DFT results

| Compound | Symmetry | Case | Method | Remark | Result | observed |
|---|---|---|---|---|---|---|
| bct Sn | I4/mmm | (001) surface, 6.7 Å film | WC | doubtful: it includes the strain energy of another functional's geometry | surface energy 0.42 J/m2 | Sn (I41/amd): mean surface energy 0.68 J/m² (solid at melting point) |
| W₄Os₈GaSn₃ | I4/mmm | - | DFT-r2SCAN | - | density of states within about 0.4 eV of the Fermi level 0.666 states/eV per atom | - |
| In₅GaSe₃S₃ | Cm | ultrathin sheet, 2-layer stack | optPBE-vdW | - | mean electron effective mass 0.19 m_e | - |
| Zr₃CoSi₃ | C2/m | tantalum at the zirconium position (Ta_Zr) (7-fold site), substitution level 1/18 | DFT-r2SCAN | - | density of states within about 0.4 eV of the Fermi level 0.507 states/eV per atom | - |
| MgAg2SnSe4 | I-42m | - | DFT-HSE06 | - | volume 27.6 Å³/atom | - |
| NpSe | Fm-3m | (110) surface, 6.0 Å film | DFT-r2SCAN | - | density of states within about 0.2 eV of the Fermi level 0.883 states/eV per atom; spin polarisation near the Fermi level 61.92 %; largest spin moment on one atom 4.141 μB | - |
| Mg3HgTe4 | P-43m | - | PBEsol+D3 | - | formation energy -0.62 eV/atom | - |
| Ga4N3As | Cm | - | DFT-HSE06 | - | density of states within about 0.4 eV of the Fermi level 0.039 states/eV per atom | - |
| In₃GaPSb₃ | R3m | neutral native gallium interstitial (Gaᵢ), 32-atom cell, chemical potentials of the pure elements | DFT-r2SCAN | - | formation energy 1.74 eV | - |
| W₄MoS₆Te₄ | - | chlorine at the sulfur position (Cl_S) (site 2 of 6) in a sheet, substitution level 1/18 | DFT-PBEsol | doubtful | work function 3.52 eV | - |
| Mg2Mo3O8 | P63mc | Te substituting for Mg (4-fold site), 1 in 4 | DFT-HSE06 | doubtful: this method may have relaxed the cell to another structure than the given one | calculated widest gap near the Fermi level 0.779 eV; calculated gap between filled and empty levels 0.000 eV | - |
| KS | P-62m | nitrogen at the sulfur position (N_S) (site 1 of 2), substitution level 1/18 | DFT-r2SCAN | - | substitution energy 3.56 eV | - |